Calculated properties

formula  method  ionisation energy [eV]  χ [eV]
fluorine on the Si(111) surface strained by +0.6%  HSE  7.05  5.97